[PET-MAD-S 1.6 (machine-learned potential)] ordered Ba0.5Sr0.25Ca0.25 (P4mm): bulk modulus = 11 GPa
[PET-OMat-S (machine-learned potential)] ordered BeZn2SeTe1.5S0.5 (Cm): bulk modulus = 54 GPa
[HSE06] CaYSn2 (P4/mmm): bulk modulus = 52 GPa
[PET-OMAD-S (machine-learned potential)] LaCu4Ag2 (I4/mmm): bulk modulus = 99 GPa
[SevenNet-0 (machine-learned potential)] Mg3SSeTe (Cm): bulk modulus = 42 GPa
[HSE12] HfAuAl (P6_3/mmc): bulk modulus = 145 GPa
[MACE-MPA-0 (machine-learned potential)] CaBiAsO6 (P312): bulk modulus = 102 GPa
[PBEsol] IrNiSn4 (P4/mmm): bulk modulus = 111 GPa
[HSE06+D3(BJ)] NbBSe (R-3m): bulk modulus = 102 GPa
[PBEsol] AlLa3Y2 (P4/mmm): bulk modulus = 38 GPa
[rVV10] ordered Al0.75Ga0.25Te0.5Se0.25S0.25 (Cm): bulk modulus = 27 GPa
[PET-OMat-S (machine-learned potential)] Pd5In (R32): bulk modulus = 145 GPa
[PBEsol] Ca3S2Te (P-3m1): bulk modulus = 53 GPa
[PBEsol] Cs2KRbSe2 (P-4m2): bulk modulus = 15 GPa
[PET-OMat-S (machine-learned potential)] ZnAu2Al (P4/mmm) (remark: doubtful: it relaxed to a cell whose proportions differ from the given one's by over 8%): bulk modulus = 111 GPa
[r²SCAN] Sc2Co3Ir (R-3m): bulk modulus = 192 GPa
[PBEsol] ZrGe4SiN8 (R3m): bulk modulus = 217 GPa
[PBEsol] KNa2Cu3P2 (R-3m): bulk modulus = 39 GPa
[PBEsol] Hf4V3MoGa4 (I-42m): bulk modulus = 157 GPa
[r²SCAN] Ti3Au (P4/mmm): bulk modulus = 133 GPa
[MACE-MPA-0 (machine-learned potential)] Ti3MoSi2 (Fmm2): bulk modulus = 187 GPa
[PET-OMAD-S (machine-learned potential)] rock salt TiN: bulk modulus = 283 GPa [experimental value: bulk modulus 270 GPa (polycrystal, 298 K)]
[PBEsol] KAg2BiCl6 (R-3): bulk modulus = 15 GPa
[PET-OMat-S (machine-learned potential)] Ca2MgNAs (P4/mmm): bulk modulus = 66 GPa
[vdW-DF2] Ca3AsBrCl2 (P4/mmm): bulk modulus = 37 GPa
[PBEsol] GaAlB2N4 (Pm): bulk modulus = 265 GPa
[PBEsol] ordered Sr0.75Ca0.25AuP (C2/m): bulk modulus = 73 GPa
[PBEsol] SrZrAu2 (P4/mmm): bulk modulus = 80 GPa
[Stillinger-Weber (force field)] Hg5Zn2Te7 (I-4m2): bulk modulus = 45 GPa
[MACE-MPA-0 (machine-learned potential)] CuMgZnAlTe4 (I-4): bulk modulus = 44 GPa
[PBEsol] ordered Al0.5In0.5Sc (P4/mmm) (remark: doubtful: differences from other cells or methods may come from unequal k-meshes, smearings or other settings): bulk modulus = 78 GPa
[PBEsol] CsRbCaF4 (I4mm): bulk modulus = 38 GPa